DFT results

Formula & Symmetry & System & Theory & Result \\
\hline
ScTiC2 & R-3m, no. 166 & uniaxial strain ε = +1% along [0001] & SevenNet-l3i5 (machine-learned potential) & E_strained − E_unstrained 1.178 meV atom⁻¹; uniaxial stress σ (positive in tension) 3.329 GPa \\
PtNiSTe & R3m & - & vdW-DF-cx & N(E) within ~0.2 eV of EF 0.688 states/eV per atom; mean Fermi velocity ⟨vF⟩ 4.580 10⁵ m/s \\